Calculated properties

According to r²SCAN on HSE06 geometries, the (As_Si–N_i) defect complex in 4H-silicon carbide in #186 (4H polytype, charge +1, spin 1/2, on the quasi-cubic site of Si, about C1 symmetry, nucleus: As with 4 C at 1.84 to 1.92 Å, part of the defect, 1.84 Å from the atom with the most spin) has a ⁷⁵As nuclear quadrupole coupling constant of -41.4 MHz and an integrated spin magnetization in the atom's Voronoi volume of -0.004 electrons.

According to PBEsol on HSE06 geometries, the (N_As–V_Ga) defect complex in zinc-blende gallium(III) arsenide (charge -1, spin 1, about Cs symmetry, nucleus: As with 3 Ga at 2.44 to 2.47 Å, 3.61 Å from the atom with the most spin) has a ⁷⁵As nuclear quadrupole coupling constant of 26.4 MHz and an integrated spin magnetization in the atom's Voronoi volume of 0.150 electrons.

At the DD-PBE0 on HSE06 geometries level, Al on Si's site next to As on Si's site in α-quartz SiO2 in P3221 (charge -1, spin 1/2, about C1 symmetry, nucleus: As with 4 O at 1.69 to 1.85 Å, part of the defect and with the most spin) (remark: this charge is never the stable one) shows a ⁷⁵As nuclear quadrupole coupling constant of -131 MHz and an integrated spin magnetization in the atom's Voronoi volume of 0.419 electrons.

At the DD-PBE0 on HSE06 geometries level, the (As_C–V_C) defect complex in cubic diamond (carbon) (charge 0, spin 1/2, about C2h symmetry, nucleus: As with 6 C at 1.99 to 2.02 Å, part of the defect, 2.01 Å from the atom with the most spin) shows a ⁷⁵As nuclear quadrupole coupling constant of 58.7 MHz and an integrated spin magnetization in the atom's Voronoi volume of -0.004 electrons.

At the DD-PBE0 on HSE06 geometries level, As on Si's site next to Pt on Si's site in diamond cubic Si in Fd-3m (charge 0, spin 1/2, about Cs symmetry, nucleus: As with 3 Si at 2.37 to 2.38 Å and 1 Pt at 2.43 Å, part of the defect, 2.43 Å from the atom with the most spin) shows a ⁷⁵As nuclear quadrupole coupling constant of -109 MHz and an integrated spin magnetization in the atom's Voronoi volume of 0.016 electrons.

According to DD-PBE0 on HSE06 geometries, the (As_N–V_Ga) defect complex in wurtzite gallium(III) nitride (charge -2, spin 1/2, about Cs symmetry, nucleus: As with 3 Ga at 2.36 to 2.37 Å, part of the defect and with the most spin) has a ⁷⁵As nuclear quadrupole coupling constant of 163 MHz and an integrated spin magnetization in the atom's Voronoi volume of 0.335 electrons.

At the DD-PBE0 on HSE06 geometries level, an As_O center in monoclinic hafnia (charge 0, spin 1/2, on the O site with 3 Hf at a mean 2.08 Å, about C1 symmetry, nucleus: As with 4 Hf at 2.46 to 2.79 Å and 3 O at 2.59 to 2.79 Å, part of the defect and with the most spin) (remark: this charge is never the stable one) shows a ⁷⁵As nuclear quadrupole coupling constant of 270 MHz and an integrated spin magnetization in the atom's Voronoi volume of 0.567 electrons.

According to r²SCAN on HSE06 geometries, As on O's site in wurtzite ZnO in P63mc (charge +1, spin 1, about C1 symmetry, nucleus: As with 4 Zn at 2.35 to 2.47 Å, part of the defect and with the most spin) has a ⁷⁵As nuclear quadrupole coupling constant of -266 MHz and an integrated spin magnetization in the atom's Voronoi volume of 1.021 electrons.